Simulation summary

K2Dy(CO3)(PO4) (space group P21/m), (001) surface; DFT-r2SCAN (remark: 4f levels left out); ionization energy: 4.2 eV
K<sub>2</sub>HgSnSe<sub>4</sub>(100) surface (space group I-42m, #121); DFT-r2SCAN; ionization energy: 5.8 eV
hexagonal perovskite Ba<sub>5</sub>Ta<sub>4</sub>O<sub>15</sub>(0001) surface; DFT-r2SCAN; ionization energy: 5.0 eV
AgPS3 (space group C2/m), (110) surface; r2SCAN+rVV10; ionization energy: 6.0 eV